| Crystal | Space group | Functional | Result |
|---|---|---|---|
| CaZnGe2O6 | R-3 | r²SCAN | bulk modulus B 123 GPa |
| Sr2CdO2I2 | C2/m, no. 12 | r²SCAN | Debye temperature from elastic constants 189.7 K |